MnPtPdCu (F-43m) | DFT-PBEsol (remark: not the ground state) | lowest optical phonon frequency at Γ (imaginary shown as negative) 139.8 cm^-1
CCr2La2Si2 (I4/mmm) | DFT (LDA) | lowest optical phonon frequency at Γ (imaginary shown as negative) 99.40 cm^-1
Al4As4Bi3In3 (R3m) | SevenNet-0 (machine-learned potential) | lowest optical phonon frequency at Γ (imaginary shown as negative) 16.70 cm^-1
Al5Co2NiPd2 (P-1) | MACE-MPA-0 (machine-learned potential) | lowest optical phonon frequency at Γ (imaginary shown as negative) 95.12 cm^-1
C6H4BCl3N2Se (C2/m), pressurized to 3 GPa | r²SCAN+D3(BJ) | lowest optical phonon frequency at Γ (imaginary shown as negative) 68.54 cm^-1
Ni3Au4 (I4/mmm) | EAM (force field) | lowest optical phonon frequency at Γ (imaginary shown as negative) 49.60 cm^-1
Fe3GeO4 (I-42m) | SevenNet-0 (machine-learned potential) (remark: not the ground state) | lowest optical phonon frequency at Γ (imaginary shown as negative) 34.47 cm^-1
Ti2Fe2Rh2InAl (P-4m2) | DFT-r2SCAN | lowest optical phonon frequency at Γ (imaginary shown as negative) 140.6 cm^-1
GeS4Sb2 (I-4m2) | optB88-vdW | lowest optical phonon frequency at Γ (imaginary shown as negative) -182.5 cm^-1
CuMnReTa4W (Pmm2) | PET-OMat-S (machine-learned potential) | lowest optical phonon frequency at Γ (imaginary shown as negative) 55.01 cm^-1
O3SiSn (Cmcm) | DFT-PBEsol | lowest optical phonon frequency at Γ (imaginary shown as negative) 62.36 cm^-1 | onset of the high-absorption region (α ≥ 10/μm) 0.225 eV | reflectance (589 nm) 8.622 % | n at 589 nm 1.804 | k at 589 nm 0.184 | n at 193 nm 2.163
Ag2AlGaO4 (P2/m) | DFT-PBEsol | lowest optical phonon frequency at Γ (imaginary shown as negative) 88.87 cm^-1
Hg4SSe2Te (P-4m2) | DFT-PBEsol | lowest optical phonon frequency at Γ (imaginary shown as negative) 15.90 cm^-1
BaCaNbO6Ta (F-43m) | DFT-PBEsol | lowest optical phonon frequency at Γ (imaginary shown as negative) -94.79 cm^-1
Hf2Nb3WN6 (Amm2) | SevenNet-0 (machine-learned potential) | lowest optical phonon frequency at Γ (imaginary shown as negative) 19.83 cm^-1
Cd2Mg8SSe3Te6 (Pm) | PET-OMAD-S (machine-learned potential) | lowest optical phonon frequency at Γ (imaginary shown as negative) 23.23 cm^-1
ordered CoS0.25Se0.75 (Pmn2_1) | PET-OMat-S (machine-learned potential) | lowest optical phonon frequency at Γ (imaginary shown as negative) -47.51 cm^-1
CO2 (P42/mnm), at 1.5 GPa | r²SCAN+D3(BJ) | lowest optical phonon frequency at Γ (imaginary shown as negative) 124.3 cm^-1
CoCu6 (R-3) | EAM (force field) | lowest optical phonon frequency at Γ (imaginary shown as negative) 138.1 cm^-1
GeNSc3 (Pm-3m) | DFT-PBEsol | lowest optical phonon frequency at Γ (imaginary shown as negative) 139.2 cm^-1
Mn2NiSn3 (Cmmm) | PET-OMat-S (machine-learned potential) | lowest optical phonon frequency at Γ (imaginary shown as negative) 84.06 cm^-1
ordered Sn0.5Ge0.25Si0.25 (P-6m2) | PET-OMAD-S (machine-learned potential) | lowest optical phonon frequency at Γ (imaginary shown as negative) 31.51 cm^-1
CsRbTeSe (P3m1) | PET-OMat-S (machine-learned potential) | lowest optical phonon frequency at Γ (imaginary shown as negative) 45.68 cm^-1
Cr3Si (Fm-3m) | DFT (LDA) | lowest optical phonon frequency at Γ (imaginary shown as negative) 185.2 cm^-1